Calculated properties

When LiLuTe2 [R-3m] is calculated with PBEsol, the bulk modulus B is 37 GPa. We ran PET-MAD-S 1.6 (machine-learned potential) on Ga2SeS4 [I4/m] and found that its bulk modulus B is 27 GPa. When beryllium zinc telluride (BeZnTe<sub>2</sub>) [I-42d] is calculated with PET-OMAD-S+D3(BJ) (machine-learned potential), the bulk modulus B is 59 GPa. When Ca2H3Br [P-3m1] is calculated with r2SCAN, the bulk modulus B is 45 GPa. We ran PET-OMAD-S (machine-learned potential) on SrMg5Se2S4 [C2] and found that its bulk modulus B is 65 GPa. When Ca3Ga2O6 [I4/mmm] is calculated with PBEsol, the bulk modulus B is 135 GPa. When ordered InP<sub>0.125</sub>As<sub>0.375</sub>Sb<sub>0.5</sub> [Pmm2] is calculated with PET-OMat-S (machine-learned potential), the bulk modulus B is 43 GPa. When KReCl<sub>4</sub>F<sub>2</sub> [I4/mmm] is calculated with SevenNet-0 (machine-learned potential), the bulk modulus B is 9 GPa. We ran MACE-MPA-0 (machine-learned potential) on the Ag-Cu-Au compound Ag<sub>5</sub>CuAu<sub>2</sub> [Pmm2] and found that its bulk modulus B is 95 GPa. We ran EAM (force field) on the Co-Pt-Cu compound CoPt<sub>3</sub>Cu<sub>2</sub> [Pmm2] and found that its bulk modulus B is 189 GPa. When CaPt3PdB [P6/mmm] is calculated with HSE06, the bulk modulus B is 159 GPa. When the Pd-Pt-Cu-Al compound PdPtCuAl [Fmmm] is calculated with HSEsol, the bulk modulus B is 202 GPa. When barium cobalt gold phosphide (BaCoAuP) [P4/nmm] is calculated with PBEsol, the bulk modulus B is 78 GPa. We ran PBEsol on Ba<sub>2</sub>AgO<sub>2</sub>F [R-3m] and found that its bulk modulus B is 50 GPa. When PdNi4Cu4 [I4/mmm] is calculated with MACE-MPA-0 (machine-learned potential), the bulk modulus B is 159 GPa. When In3NAsSb [Cm] is calculated with r2SCAN, the bulk modulus B is 59 GPa.